DD-r2SCANH+SOC predicts that C3H9In (space group #86) (under 1.5 GPa) has a calculated smallest direct gap of 6.153 eV.
PBEsol0 predicts that Ca3Nb2O8 (space group #166) has a calculated smallest direct gap of 6.413 eV.
evGW0@r2SCAN gives Bi2Sb4SeTe8 (space group Cm) (+1.2% biaxial strain in the (001) plane) a calculated smallest direct gap of 0.450 eV.
HSE06 predicts that PbHfN2 (space group #129) has a calculated smallest direct gap of 1.284 eV and a hole mass (harmonic mean over directions) of 0.270 m_e.
In experiments on unstrained ZnSnO3 (R3c), the band gap is 3.4 eV. DSH predicts that LiNbO3-type ZnSnO3 (space group R3c) (+3.6% uniaxial strain along [1-100]) has a calculated smallest direct gap of 3.864 eV.
HSE06 predicts that Sn2Cd4Se3Te3 (space group #8) has a calculated smallest direct gap of 1.418 eV and a hole mass (harmonic mean over directions) of 0.540 m_e.
MGGAC gives Ba4Sr3MgGe4 (space group #6) a calculated smallest direct gap of 0.582 eV.
DD-PBE0 predicts that BaLuTe2Cl (space group P4/mmm) has a calculated smallest direct gap of 2.036 eV.
PBEsol predicts that ScInO3 (space group #194) has a calculated smallest direct gap of 2.304 eV.
RS-DDH gives C6H9GaF3NO (space group #14) a calculated smallest direct gap of 6.587 eV.
evGW0@r2SCAN gives C6H8N2 (space group #14) (under 4.5 GPa) a calculated smallest direct gap of 5.219 eV.
Experiment gives unstrained Al2S3 (α, P61) a band gap of 4.1 eV (300 K). DD-r2SCANH predicts that aluminum sulfide (Al2S3) (space group #109) (lattice parameters set to Al2Se3 values) has a calculated smallest direct gap of 5.158 eV.